Computed values

Task: estimate the r2SCAN result for AuCu3-type UIr₃(111) (film 4.6 angstroms in thickness).
Answer: D(E) averaged from about 0.2 eV below to about 0.2 eV above EF 1.565 states/eV per atom

Task: estimate the r2SCAN+SOC result for a cadmium-for-zinc substitution in hexagonal Zr₄ZnInC₂ in P6̄m2, #187 (1 in every 4 substituted).
Answer: D(E) averaged from about 0.4 eV below to about 0.4 eV above EF 0.507 states/eV per atom

Task: estimate the AM05 result for a neutral zinc vacancy (site 3 of 3) in monoclinic KNaZn₃O₄ in Cm, #8 (calculated in a cell of 27 atoms).
Answer: total magnetic moment per cell 1.928 Bohr magnetons and max. atomic spin moment ms 0.475 Bohr magnetons

Task: estimate the HSE06 result for cubic BeZn₃Se₄ in P4̄3m, #215.
Answer: lattice parameter a 5.562 Å, calculated density 5.029 g/cm3, avg. NN distance rNN 2.340 Å and Se–neighbour distance averaged over the 4 closest atoms 2.411 Å

Task: estimate the LDA result for a neutral phosphorus vacancy (next to 2 Al and 2 Ga) in monoclinic GaAl₂P₂As in Cm, #8 (calculated in a cell of 36 atoms) (remark: doubtful).
Answer: total magnetic moment per cell 0.001 Bohr magnetons and max. atomic spin moment ms 0.000 Bohr magnetons

Q: What does r2SCAN give for a neutral Cd vacancy (next to 3 S and 1 Se) in Cd3Zn2SSe4 in Cm (30-atom cell) (remark: doubtful: the moment doesn't fit the electron count, so bands are partly filled on this k-mesh)?
A: The total magnetic moment per cell is 1 Bohr magnetons and the max. atomic spin moment ms is 0.382 Bohr magnetons.

Q: What does r2SCAN give for the (010) surface of Fe3CoNi6 in P21/m (6.0 Å film)?
A: The avg. NN distance rNN is 2.425 Å, the film thickness measured between the outermost atomic centers is 4.111 Å and the minimum interatomic distance is 2.400 Å.

Q: What does r2SCAN give for neutral yttrium on the lanthanum site in tetragonal MgLa₂YO in P4/mmm, #123 (calculated in a cell of 30 atoms)?
A: The mean outward NN displacement Δr around the defect is -0.190 Å and the maximum atomic displacement in the host lattice is 0.190 Å.

Task: estimate the B3LYP result for rock-salt SnTe in Fm-3m (remark: doubtful).
Answer: calculated largest energy gap near the Fermi level 0.866 eV and calculated HOMO-LUMO gap 0.866 eV
In the lab, SnTe (Fm-3m) shows a band gap of 0.18 eV (NaCl type, at L).

Q: What does r2SCAN give for a phosphorus-for-tellurium substitution (site 2 of 2) in monoclinic Cu₂CdSnSTe₃ in Cm, #8 (1 in every 12 substituted)?
A: The lattice parameter a is 8.505 Å, the unit-cell parameter b is 8.559 Å, the c-axis lattice parameter is 7.288 Å, the average nearest-neighbor distance at the 4-coordinate dopant site is 2.377 Å and the volume change per atom is -2.244 %.

Task: estimate the GAM result for tetragonal Pt₄Ni₄Ga in I4/mmm, #139.
Answer: net spin moment 0.35 μB/atom

Q: What does r2SCAN give for a copper-for-platinum substitution in tetragonal MnPtNi₂ in I4̄m2, #119 (1 in every 8 substituted)?
A: The D(E) averaged from about 0.4 eV below to about 0.4 eV above EF is 0.905 states/eV per atom, the spin polarization around the Fermi energy is -45.93 %, the total magnetic moment per cell is 10.44 Bohr magnetons and the max. atomic spin moment ms is 3.841 Bohr magnetons.

Q: What does PBEsol give for YZrTiNi9 in R3m?
A: The D(E) averaged from about 0.4 eV below to about 0.4 eV above EF is 1.075 states/eV per atom, the isotropic shear modulus μ (Hill approximation) is 76.90 GPa, the Hill Young's modulus EH is 202.7 GPa, the maximum zone-centre phonon frequency ω_max of the modelled cell is 373.1 1/cm, the enthalpy of mixing ΔH_mix from the R3̄m end members YZr₂Ni₉ and YTi₂Ni₉ is -1.194 meV per atom and the Poisson's ratio (Voigt–Reuss–Hill average) is 0.318.

Q: What does optB88-vdW give for triclinic Ag₇Al₃(100) in P1̄, #2 (film 7.8 angstroms in thickness) (remark: doubtful)?
A: The D(E) averaged from about 0.2 eV below to about 0.2 eV above EF is 0.271 states/eV per atom.

Task: estimate the PBEsol result for rhombohedral HgSnBi₂ in R3̄m, #166.
Answer: elastic tensor component C13 50.27 GPa, elastic tensor component C33 61.71 GPa, elastic tensor component C44 37.51 GPa, Poisson's ratio (Voigt–Reuss–Hill average) 0.367, polycrystalline P-wave velocity 2.703 km s⁻¹ and polycrystalline transverse sound velocity 1.240 km s⁻¹

Task: estimate the AM05 result for a phosphorus-for-germanium substitution (site 2 of 5) in orthorhombic Ge₇C in Pmm2, #25 (doped with 14.3% phosphorus).
Answer: D(E) averaged from about 0.4 eV below to about 0.4 eV above EF 0.208 states/eV per atom

Q: What does r2SCAN+D3(BJ) give for hexagonal tantalum diselenide in P6̄m2, #187?
A: The D(E) averaged from about 0.4 eV below to about 0.4 eV above EF is 0.634 states/eV per atom.

Q: What does PBEsol give for tetragonal PtCuGa₄(101) in P4/mmm, #123 (film 10.1 angstroms in thickness)?
A: The work function is 4.31 eV.

Q: What does r2SCAN give for a manganese-for-vanadium substitution in orthorhombic VPd₂Cu in Fmmm, #69 (1 in every 8 substituted)?
A: The lattice parameter a is 5.467 Å, the unit-cell parameter b is 5.468 Å, the c-axis lattice parameter is 7.392 Å, the average nearest-neighbor distance at the 12-coordinate dopant site is 2.709 Å and the volume change per atom is 0.261 %.

Task: estimate the rVV10 result for monoclinic Hf₃VS₄Se₄ in Pm, #6.
Answer: D(E) averaged from about 0.4 eV below to about 0.4 eV above EF 0.339 states/eV per atom, spin polarization around the Fermi energy 71.65 % and max. atomic spin moment ms 1.201 Bohr magnetons

Task: estimate the HSE06 result for orthorhombic Al₂GeO₅(001) in Cmcm, #63 (film 9.4 angstroms in thickness).
Answer: IP 9.48 eV

Task: estimate the HSE06 result for a niobium-for-molybdenum substitution (site 2 of 4) in monoclinic Mo₉Pt₂Ag in P2/m, #10 (1 in every 18 substituted).
Answer: D(E) averaged from about 0.4 eV below to about 0.4 eV above EF 0.618 states/eV per atom

Task: estimate the LDA result for orthorhombic ReFeP(010) in Pnma, #62 (film 7.5 angstroms in thickness).
Answer: work function 4.88 eV

Task: estimate the rev-vdW-DF2 result for an iridium-for-platinum substitution in orthorhombic Y₄PtAl₃ in Pmm2, #25 (1 in every 4 substituted) (remark: doubtful: it includes the strain energy of another functional's geometry).
Answer: substitution energy 0.70 eV